Simulation summary

crystal & theory & remark & G$_{ads}$ (harmonic), 10 Pa, 200 °C [eV] & G$_{ads}$ (harmonic), 10 Pa, 300 °C [eV] & G$_{ads}$ (harmonic), 10 Pa, 400 °C [eV] \\
\hline
[CH3][N]1[SiH]2[N]([CH3])[C]12[CH3] adsorbed on Ni/Si-terminated NiSi(010) (axes b < a < c) & RPBE//rev-vdW-DF2 & the same calculation in rev-vdW-DF2 missed its lab check on binding energies; a pose with a barely broken bond is lower; some starts fell apart, so it may be short-lived & 0.17 & 0.52 & 0.87 \\